Calculated properties

LAK ΔSCF on r2SCAN geometries gives a Zn atom (neighbours O at 1.98, 2.05, 2.08 and 2.09 Å; H at 1.75 Å; nearest metal Ga at 3.03 Å; 1.75 Å from the defect) at interstitial H (charge -1; as H on metal; nearest metals Zn at 1.8 Å, In at 1.9 Å, Ga at 2.6 Å, Zn at 2.7 Å and Ga at 3.4 Å) in low-density non-crystalline InGaZnO4 (mass density 5.53 g/cm³) (remark: not checked against measurements; a learned potential made the glass; usually not the lowest form at this charge; without the cell's charged background, about 0.2 eV higher per unit of positive charge) a core-level Zn 2p binding-energy shift (relative to its element's mean in the defect-free film) of 0.11 eV. transition-state theory on ωB97M-V//r2SCAN+rVV10 gives the reaction Mo(cht)(CO)3 → Mo(cht)(CO)2* + CO (Mo(cht)(CO)3 = tricarbonyl(cycloheptatriene)molybdenum) at a full inhibitor layer of bis(dimethylamino)dimethylsilane (bound by SiMe2(NMe2)2 + H* → SiC4H12N* + C2H7N; 2.1 per nm²) on amorphous SiO2 with 4.1 OH per nm² (1.45 nm² cell, gas at 10 Pa) (remark: not checked against measurements; an unconfirmed saddle; one patch of a glass that a learned potential made; other bonds change too; the slab has a lower form; with estimated vibrations) a log10 of the net rate per site in s⁻¹, ignoring competing reactions (150 °C) of -16.8, a log10 of the net rate per site in s⁻¹, ignoring competing reactions (250 °C) of -13.9 and a log10 of the net rate per site in s⁻¹, ignoring competing reactions (350 °C) of -11.8. r2SCAN+rVV10//rev-vdW-DF2 gives the reaction Ru(C6H6)(chd)* → Ru(cyclo[CCHCHCHCHCH])(chd)* + H* on Ru(10-11) (chd: 1,3-cyclohexadiene) (remark: the same calculation in rev-vdW-DF2 missed its lab check) an activation barrier from the adsorbed reactant of 0.55 eV and an energy of the transition state relative to the gas-phase reactant of -1.80 eV. HSE06-D3(BJ)//r2SCAN+rVV10 predicts that the reaction [C6H13S]* + Hf(NMe2)4 → NMe2* + [C6H13S]Hf(NMe2)3 (Hf(NMe2)4 = tetrakis(dimethylamido)hafnium) at a full inhibitor layer of hexanethiol (bound by HexSH + OH* → C6H13S* + H2O; 4.2 per nm²), less one molecule per cell, on a-HfO2 with an OH site density of 6.7 sites/nm² (slab cell with a surface area of 1.19 nm²) (remark: not checked against measurements; from a constrained structure, not a true saddle; one patch of a glass that a learned potential made; the constraint may raise the top) has a transition-state energy (relative to the separated reactants) of 0.32 eV and an activation barrier (from the adsorbed state) of 1.13 eV. r2SCAN on r2SCAN+rVV10 geometries predicts that a Cl atom (bonded to Ta; Cl-Ta 2.30 Å) of intact adsorbed TaCl5 on Mo(110), with half a layer of O in threefold hollows (2×1) (coverage 0.89 per nm²) (remark: at best metastable, as a reacted form is lower; a charge-transfer final state, so the main line may lie higher) has a Bader charge of Cl (with the core hole, counting its charge) of 0.04 e and an adsorbate's gain of Bader electrons with the core hole (which overstates the charge transfer) of 0.86. HSE06 at r2SCAN's lattice predicts that a hydrogen–zinc defect pair (H(i)–Zn(Si)) in diamond cubic Si (Fd-3m) (charge 0, C1 but nearly Cs symmetry, local vibrational mode: the highest of 2, mainly a stretch of Si-H) (remark: rough, as the stretch pulls hard on its neighbours) has a harmonic wavenumber (64-site cell, one k-point) of 2241 cm-1.